{"formula": "ZB InP", "case": "(Hᵢ + Se_P) complex, charge 0, atom: Se with 4 In at 2.68 to 3.13 Å, part of the defect", "xc": "PBEsol ΔSCF on r²SCAN geometries", "remark": "such values missed their lab check, which had only other elements; one k-point can split like atoms by about 0.3 eV", "Se 3d BE shift referenced to the selenium-on-phosphorus defect with charge +1 [eV]": -0.49}
{"formula": "cubic SeZn", "case": "(V_Se + In_Zn) complex, charge +1, atom: Se with 3 Zn at 2.43 to 2.47 Å and 1 In at 2.84 Å, 2.8 Å from the defect", "xc": "HSE06 ΔSCF on r²SCAN geometries", "remark": "such values missed their lab check, which had only other elements", "Se 3d binding energy shift with respect to the pristine bulk [eV]": 0.05}